First-principles data

[PET-MAD corrected by r2SCAN, by classical dynamics] cubic NaLaFeH6 (F-43m) (remark: an upper limit): log10 H self-diffusivity (or upper limit) in MD simulations with a DFT-corrected force field at T = 600 K and 2% H-site vacancy concentration = -8.10 cm²/s, log₁₀ σ_H (ionic, 600 K, 2% of H sites vacant, value or upper limit) = -2.81 log₁₀ of S/cm
[PET-MAD corrected by r2SCAN, by classical dynamics] tetragonal Rb3ZnH5 (I4/mcm) (remark: an upper limit): log10 H self-diffusivity (or upper limit) in MD simulations with a DFT-corrected force field at T = 600 K and 2% H-site vacancy concentration = -7.97 cm²/s, log₁₀ σ_H (ionic, 600 K, 2% of H sites vacant, value or upper limit) = -3.09 log₁₀ of S/cm